First-principles data

t-barium tin tetrafluoride, holes by HSE06+SOC => Seebeck coefficient S at T = 600 K and doping concentration 1e+18 cm⁻³ 792 uV/K, Seebeck coefficient S at T = 600 K and doping concentration 1e+19 cm⁻³ 594 uV/K, Seebeck coefficient S at T = 600 K and doping concentration 1e+20 cm⁻³ 395 uV/K, Seebeck coefficient S at T = 600 K and doping concentration 1e+21 cm⁻³ 198 uV/K
defect chalcopyrite Al₂HgTe₄ by HSE06+SOC => intrinsic a-axis thermopower at 900 K -577 uV/K, intrinsic Seebeck coefficient along the c axis at 900 K -278 uV/K